Simulation summary

- SiH$_2$Cl$_2$ on the Si-terminated C49-TiSi$_2$(021) surface (a < c < b): detailed balance with unit sticking on r2SCAN+rVV10//rev-vdW-DF2 (remark: the same calculation in rev-vdW-DF2 missed its lab check on binding energies; some starts fell apart, so it may be short-lived) log10 k$_{des}$ (s⁻¹) at 200 °C 12.7, log10 k$_{des}$ (s⁻¹) at 300 °C 13.1, log10 k$_{des}$ (s⁻¹) at 400 °C 13.3
- CH$_3$CCH adsorbate on Mo(321): detailed balance with unit sticking on r2SCAN+rVV10//rev-vdW-DF2 (remark: the same calculation in rev-vdW-DF2 missed its lab check on binding energies) log10 k$_{des}$ (s⁻¹) at 200 °C -25.4, log10 k$_{des}$ (s⁻¹) at 300 °C -17.9, log10 k$_{des}$ (s⁻¹) at 400 °C -12.7
- HCOOH adsorbed on Ni(111): detailed balance with unit sticking on r2SCAN+rVV10//rev-vdW-DF2 (remark: the same calculation in rev-vdW-DF2 missed its lab check on binding energies) log10 k$_{des}$ (s⁻¹) at 200 °C 7.8, log10 k$_{des}$ (s⁻¹) at 300 °C 9.3, log10 k$_{des}$ (s⁻¹) at 400 °C 10.2
- CH3C(CH2)CH3 adsorbed on Al/Rh-terminated RhAl(110): detailed balance with unit sticking on optB88-vdW//rev-vdW-DF2 (remark: the same calculation in rev-vdW-DF2 missed its lab check on binding energies) log10 k$_{des}$ (s⁻¹) at 200 °C 8.4, log10 k$_{des}$ (s⁻¹) at 300 °C 10.0, log10 k$_{des}$ (s⁻¹) at 400 °C 11.0
- Ru(chd)(CO)3 adsorbed on Ru(0001), chd: 1,3-cyclohexadiene: detailed balance with unit sticking on rev-vdW-DF2 (remark: this method missed its lab check on binding energies) log10 k$_{des}$ (s⁻¹) at 200 °C -19.1, log10 k$_{des}$ (s⁻¹) at 300 °C -12.1, log10 k$_{des}$ (s⁻¹) at 400 °C -7.3
- AlH$_2$(CH$_3$)/Al$_3$Sc(111) with mixed Al/Sc termination: detailed balance with unit sticking on optB88-vdW//rev-vdW-DF2 (remark: the same calculation in rev-vdW-DF2 missed its lab check on binding energies; some starts fell apart, so it may be short-lived) log10 k$_{des}$ (s⁻¹) at 200 °C -3.0, log10 k$_{des}$ (s⁻¹) at 300 °C 0.5, log10 k$_{des}$ (s⁻¹) at 400 °C 2.8
- C$_2$H$_4$/CoAl(110) with mixed Al/Co termination: detailed balance with unit sticking on r2SCAN+rVV10//rev-vdW-DF2 (remark: the same calculation in rev-vdW-DF2 missed its lab check on binding energies; the slab's lower magnetic state isn't used) log10 k$_{des}$ (s⁻¹) at 200 °C -0.7, log10 k$_{des}$ (s⁻¹) at 300 °C 2.4, log10 k$_{des}$ (s⁻¹) at 400 °C 4.5
- (CH$_3$)$_3$CNH$_2$ adsorbed on the Si-terminated (112) surface of tetragonal MoSi$_2$: detailed balance with unit sticking on rev-vdW-DF2 (remark: this method missed its lab check on binding energies) log10 k$_{des}$ (s⁻¹) at 200 °C 3.7, log10 k$_{des}$ (s⁻¹) at 300 °C 6.0, log10 k$_{des}$ (s⁻¹) at 400 °C 7.6
- TiCl$_3$ adsorbed on the (110) facet of Al$_3$Ti with Al as the terminating layer: detailed balance with unit sticking on RPBE//rev-vdW-DF2 (remark: the same calculation in rev-vdW-DF2 missed its lab check on binding energies) log10 k$_{des}$ (s⁻¹) at 200 °C 2.1, log10 k$_{des}$ (s⁻¹) at 300 °C 4.7, log10 k$_{des}$ (s⁻¹) at 400 °C 6.6
- adsorbed I atom on γ-TiAl(110) with Al termination: detailed balance with unit sticking on optB88-vdW//rev-vdW-DF2 (remark: the same calculation in rev-vdW-DF2 missed its lab check on binding energies) log10 k$_{des}$ (s⁻¹) at 200 °C -13.5, log10 k$_{des}$ (s⁻¹) at 300 °C -8.7, log10 k$_{des}$ (s⁻¹) at 400 °C -5.4
- AlH(CH3)Cl adsorbed on Al-terminated RuAl(100): detailed balance with unit sticking on r2SCAN+rVV10//rev-vdW-DF2 (remark: the same calculation in rev-vdW-DF2 missed its lab check on binding energies) log10 k$_{des}$ (s⁻¹) at 200 °C -7.6, log10 k$_{des}$ (s⁻¹) at 300 °C -3.1, log10 k$_{des}$ (s⁻¹) at 400 °C 0.0
- Rh(C2H4)2Cp adsorbed on Rh(211): detailed balance with unit sticking on r2SCAN+rVV10//rev-vdW-DF2 (remark: the same calculation in rev-vdW-DF2 missed its lab check on binding energies; some starts fell apart, so it may be short-lived; the slab's lower magnetic state isn't used) log10 k$_{des}$ (s⁻¹) at 200 °C -18.5, log10 k$_{des}$ (s⁻¹) at 300 °C -12.0, log10 k$_{des}$ (s⁻¹) at 400 °C -7.4
- Ni(Me-amd)2 adsorbed on Al/Ni-terminated NiAl(110), Me-amd: N,N'-dimethylacetamidinate: detailed balance with unit sticking on optB88-vdW//rev-vdW-DF2 (remark: the same calculation in rev-vdW-DF2 missed its lab check on binding energies) log10 k$_{des}$ (s⁻¹) at 200 °C -15.0, log10 k$_{des}$ (s⁻¹) at 300 °C -8.7, log10 k$_{des}$ (s⁻¹) at 400 °C -4.3
- SiH3OH adsorbed on Ru/Si-terminated CsCl-type RuSi(110): detailed balance with unit sticking on r2SCAN+rVV10//rev-vdW-DF2 (remark: the same calculation in rev-vdW-DF2 missed its lab check on binding energies) log10 k$_{des}$ (s⁻¹) at 200 °C -3.8, log10 k$_{des}$ (s⁻¹) at 300 °C -0.2, log10 k$_{des}$ (s⁻¹) at 400 °C 2.3